Calculated properties

r²SCAN predicts that IrBe2 (I4/mmm) has a ρ of 11.58 g/cm3, an atomization energy per atom of 5.47 eV atom⁻¹ and a density of states at the Fermi level of 0.187 per eV per atom.
r2SCAN+rVV10 predicts that 2H-WSeS (P6_3mc) has a ρ of 8.45 g/cm3, a ΔE vs. competing phases of 7 meV atom⁻¹ and an atomization energy per atom of 5.48 eV atom⁻¹.